Computed values

At the r2SCAN meta-GGA level, rhombohedral BaPtF6 (space group R-3) shows a net magnetization of 0.00 μ_B/atom.
At the r2SCAN meta-GGA level, monoclinic SrCdGe2O6 (space group C2/m) shows a net magnetization of 0.00 μ_B/atom.